{"compound": "hydroxylated α-quartz SiO2(10-10) with 7.6 vicinal silanols nm⁻²", "system": "etch step (*O)2SiF2 + HF(g) + H2O(g) → (*O)SiF3 + *OH + H2O(g) (HF breaking the Si-O back bond, with H2O as the proton's relay; once the site has reacted with 1 HF), in-plane cell area of 1.31 nm²", "method": "rev-vdW-DF2//r2SCAN+rVV10", "remark": "r2SCAN+rVV10 missed its lab check on barriers; a lower path may exist", "Ea (from the adsorbed state) [eV]": 1.19, "relative TS energy (separated reactants = 0) [eV]": -0.07, "Ea,rev (from adsorbed products) [eV]": 0.19}
{"compound": "otherwise H-covered 4H-SiC(0001) with bilayer steps", "system": "reaction GeH4(g) → GeH3* + H* (dissociative adsorption) at two neighbouring atoms of a step's edge (bare C and bare C), 2.62 nm² cell", "method": "RPBE//r2SCAN+rVV10", "remark": "r2SCAN+rVV10 missed its lab check on barriers; a spin crossing wasn't calculated; its electronic state is in doubt; the saddle covers only part of the step", "Ea from the adsorbed state [eV]": 0.23, "saddle-point energy relative to the separated reactants [eV]": 0.35, "backward reaction barrier [eV]": 3.24, "energetic span of the reaction path (largest rise from any state to a later one) [eV]": 0.35}
{"compound": "otherwise H-saturated Ge(001)(2×1)", "system": "reaction Cl* + H* → HCl(g) (recombinative desorption) at facing atoms of two dimer rows (Ge-Cl and Ge-H), surface supercell of 2.56 nm²", "method": "r2SCAN+rVV10", "remark": "this method missed its lab check on barriers; a spin crossing wasn't calculated; a state with two lone dangling bonds may have a lower, spin-polarized form; no saddle was found", "E_act [eV]": 2.39}
{"compound": "Si0.5Ge0.5(100)-(2×1) with its dimer atoms each bearing one Cl", "system": "etch step (*Si)SiCl3 + H(g) → *Si• + SiHCl3(g) (H• breaking the last Si-Si back bond; once the site has reacted with 2 Cl2), Si site starting with three Si–Cl bonds (2.05, 2.06, 2.06 Å) and one Si–Si bond (2.46 Å), 1.22 nm² periodic cell", "method": "HSE06-D3(BJ)//r2SCAN+rVV10 with a ωB97M-V cluster correction", "remark": "r2SCAN+rVV10 missed its lab check on barriers; includes the strain of a crowded layer; one random arrangement of the alloy; semilocal DFT tends to lower or remove radicals' barriers; the saddle covers only part of the step", "Ea from the adsorbed state [eV]": 0.46, "transition-state energy vs. reactants at infinite separation [eV]": 0.49}
{"compound": "pristine (10-10) facet of β-phase Si3N4", "system": "etch step CH2F2(g) → CH2F (on 1 N) + F (on 1 Si), with the surface's N-Si parted (CH2F2 breaking its C-F bond), in-plane cell area of 1.32 nm²", "method": "HSE06-D3(BJ)//r2SCAN+rVV10", "remark": "not checked against measurements", "E_act (measured from the beginning of the reaction pathway) [eV]": 0.08, "relative TS energy (separated reactants = 0) [eV]": -0.77, "ΔE‡_rev [eV]": 4.06}
{"compound": "Si(100)-(2×1):H (one H per dimer atom)", "system": "reaction Si-H* + SiH(NMe2)3 → Si-NMe2* + SiH2(NMe2)2 (ligand's swap with surface hydrogen), simulation cell of area 1.18 nm²", "method": "rev-vdW-DF2//r2SCAN+rVV10", "remark": "not checked against measurements", "activation energy Ea measured from the adsorbed state [eV]": 1.11, "relative energy of the TS (separated reactants = 0) [eV]": 0.53, "activation barrier for the reverse reaction, starting from the adsorbed products [eV]": 0.81, "effective barrier with desorption included (largest climb from any state to a later one along the reaction path) [eV]": 1.11}
{"compound": "H-passivated GaP(001) with a 2×2 reconstruction", "system": "reaction Mg(C5H5)2(g) + H* → MgC5H5* + C5H6(g) (exchange with a surface group; the molecule's C atom bonds to the surface group's H atom, and the rest of the molecule stays on the surface) at a surface P atom, one H adsorbed on each dimer, 1.18 nm² slab cell", "method": "RPBE//r2SCAN+rVV10", "remark": "not checked against measurements", "Ea from the adsorbed state [eV]": 0.53, "saddle-point energy relative to the separated reactants [eV]": 1.28, "Ea,rev (from adsorbed products) [eV]": 0.10, "overall reaction barrier, maximum energy rise from any state to a subsequent state, including product desorption [eV]": 1.28}
{"compound": "LaF3(0001) slab", "system": "ligand transfer F* + TaCl5 → Cl* + TaFCl4, which hands Cl to a top La atom (originally bonded to 9 F), cell area 1.33 nm²", "method": "ωB97M-V//r2SCAN+rVV10", "remark": "r2SCAN+rVV10 missed its lab check on barriers; a higher saddle may lie on the way; a lower path may exist; other bonds change too; the saddle may be that of another motion", "Ea from the adsorbed state [eV]": 0.73, "transition-state energy vs. reactants at infinite separation [eV]": -1.29, "reverse activation barrier relative to the adsorbed products [eV]": 1.31, "overall activation energy with desorption included, taken as the largest climb from any state to a later one [eV]": 2.06}
{"compound": "HfF4(100) slab", "system": "ligand transfer F* + Al(CH3)3 → CH3* + AlF(CH3)2, which hands CH3 to a top Hf atom (originally bonded to 6 F; already with 1 CH3 in place of as many F), cell area 1.52 nm²", "method": "r2SCAN+rVV10", "remark": "this method missed its lab check on barriers; a higher saddle may lie on the way; a lower path may exist; the saddle may be that of another motion", "Ea from the adsorbed state [eV]": 0.56, "transition-state energy vs. reactants at infinite separation [eV]": -0.64, "reverse activation barrier relative to the adsorbed products [eV]": 0.77}
{"compound": "adsorbate-free InAs(110)", "system": "etch step (*AsF)(*F)2InF → the surface without it + InF3(g) (InF3 leaving; once the site has reacted with 3 F2), cell area 1.57 nm²", "method": "rev-vdW-DF2//r2SCAN+rVV10", "remark": "not checked against measurements; it's only for a move to another site; the saddle covers only part of the step; the saddle may be that of another motion", "E_act [eV]": 0.26, "reverse activation barrier relative to the adsorbed products [eV]": 0.26, "overall activation energy with desorption included, taken as the largest climb from any state to a later one [eV]": 1.78}
{"compound": "fluorine-terminated m-HfO2(-111) with a F surface density of 18.3 nm⁻²", "system": "ligand transfer F* + HBr → Br* + HF, which hands Br to a top Hf atom (originally bonded to 5 F and 3 O), cell area 1.31 nm²", "method": "HSE06-D3(BJ)//r2SCAN+rVV10", "remark": "r2SCAN+rVV10 missed its lab check on barriers; a higher saddle may lie on the way; a lower path may exist; a surface atom is also pulled from its site; the saddle covers only part of the step; the starting site has a lower form; the surface is metastable, as it has a lower form", "Ea from the adsorbed state [eV]": 0.77, "transition-state energy vs. reactants at infinite separation [eV]": 0.38}
{"compound": "hydroxylated α-Al2O3(0001) with 15.3 bridging OH/nm²", "system": "reaction O-HfCl3* + H2O → O-HfCl2(OH)* + HCl (co-reactant's ligand exchange; following O-H* + HfCl4 → O-HfCl3* + HCl; the grafted Hf is bonded to one O and two OH of the surface), surface supercell of 1.37 nm²", "method": "ωB97M-V//r2SCAN+rVV10", "remark": "r2SCAN+rVV10 missed its lab check on barriers", "E_act, greatest rise from an energy minimum to a first-order saddle point [eV]": 0.72, "barrier of the reverse reaction, largest rise from a local minimum to a saddle point [eV]": 0.08}
{"compound": "amorphous-phase AlOF", "system": "ligand transfer F* + CCl4 → Cl* + CFCl3, which hands Cl to a top Al atom (originally bonded to 4 F and 2 O), cell area 1.39 nm²", "method": "rev-vdW-DF2//r2SCAN+rVV10", "remark": "r2SCAN+rVV10 missed its lab check on barriers; a higher saddle may lie on the way; one site of one small amorphous model; the starting site has a lower form", "Ea from the adsorbed state [eV]": 1.17, "transition-state energy vs. reactants at infinite separation [eV]": 0.73, "activation energy of the reverse reaction, measured from an intermediate [eV]": 0.04}